With WC, we obtain for NaTiS<sub>2</sub> [P-3m1, trigonal] a N(E) within ~0.2 eV of E<sub>F</sub> of 0.638 states/eV per atom and a mean Fermi speed of 2.996 10⁵ m/s.